Calculated properties

According to r2SCAN meta-GGA, the (210) surface of Mg4TeSe3 (Pmn21) has a specific surface energy of 0.45 J m-2.